DFT results

A self-supporting film (orientation (111), thickness 2.99 nm) of cubic HfN (hafnium nitride) in Fm$\bar{3}$m (23 atomic layers, both faces Hf-terminated, 300 K, current along [10-1], by projection on atomic spheres) was studied in DFT-r2SCAN (remark: a slightly lower magnetic state may exist), where its proportion of conductance from surface states in the ballistic limit (weight within 5 Å of the surface exceeding 75%) equals 21 %.